First-principles data

## gaseous GaMe2F, name: fluorodimethylgallium
G0W0@ωB97X-D3(BJ)//ωB97X-D3(BJ) results
remark: not checked against measurements
electron binding energy of occupied level 2, numbered downward from the highest with degenerate levels taken together: 12.4 eV
electron binding energy of occupied level 3, numbered downward from the highest with degenerate levels taken together: 13.4 eV
electron binding energy of occupied level 4, numbered downward from the highest with degenerate levels taken together: 14.5 eV
electron binding energy of occupied level 5, numbered downward from the highest with degenerate levels taken together: 15.5 eV
electron binding energy of occupied level 6, numbered downward from the highest with degenerate levels taken together: 22.4 eV
electron binding energy of occupied level 7, numbered downward from the highest with degenerate levels taken together: 22.6 eV

## HCl-modified AlN(0001) (4.0 HCl adsorbed per nm², top Al initially 75% OH-capped and 25% H2O-capped), 1.00 nm² supercell
r2SCAN+rVV10 results
remark: a rebuilt layer, which a real surface needn't reach; the polar slab has an unscreened field; the starting surface has a lower form
mean Bader charge on the unmodified surface, lifted O bonded to 1 added H: -1.43 e
Bader charge after modification (mean), lifted surface O bonded to 1 added H: -1.21 e